Computed values

Crystal; Space group; System; Theory; Remark; Dissociative chemisorption energy of N2 with fragments on neighbouring sites at the RPBE level [eV]
AuHf2Pd2(001) slab; Cmcm; -; RPBE; on (001), next to Au and Hf; -1.76
Al2CoNi(102) slab; P4/mmm; -; RPBE; on (102), next to Al, Co and Ni; 0.69
BDyRu2(001) slab; Pnma; -; RPBE; on (001), next to B, Dy and Ru; -1.83
D03 triiron aluminide(110) slab; -; -; RPBE; on (110), next to Al and Fe; -0.68
Hf3ScSi4(012) slab; Pm; -; RPBE; on the HfSi side of (012), next to Hf and Si; -0.70
B2GeMn5(001) slab; I4/mcm; -; RPBE; on (001), next to Ge and Mn; -0.80
W2Al; P-3m1; (01-11) surface; RPBE; on (01−11), next to Al and W; -2.04
hexagonal GaMnNi(0001) slab; P63/mmc; -; RPBE; on (0001), next to Ga, Mn and Ni; 1.48
Mn3Fe; Pmmm; (110) surface; RPBE; on (110), next to Fe and Mn; -1.86
Co3Ga2Mn3(11-20) slab; R3m; -; RPBE; on (11−20), next to Co, Ga and Mn; -0.60
WPt; Fd-3m; (111) surface; RPBE; on the W3Pt side of (111), next to Pt and W; -1.95
ordered Hf0.5Ti0.5C(10-14) slab; R-3m; -; RPBE; on (10−14), next to C and Hf; -0.21
chalcopyrite magnesium germanium arsenide(110) slab; -; -; RPBE; on (110), next to As, Ge and Mg; 1.56
orthorhombic triiron boride(011) slab; -; -; RPBE; on (011), next to B and Fe; 0.19
CPV2 MAX phase(10-10) slab; -; -; RPBE; on (10−10), next to C, P and V; 0.40
Sc2SiZn3(011) slab; Pmc21; -; RPBE; on the first side of (011), next to Sc, Si and Zn; -2.31
BFe6P(001) slab; C2; -; RPBE; on (001), next to B and Fe; 0.63
Er2FeGa8(001) slab; P4/mmm; -; RPBE; on the ErGa side of (001), next to Er and Ga; -0.74
MgTi4N5; Immm; (010) surface; RPBE; on (010), next to N and Ti; 2.45